At the PBEsol level, InTlTe5 (C2) shows a formation energy per atom of -0.11 eV/atom.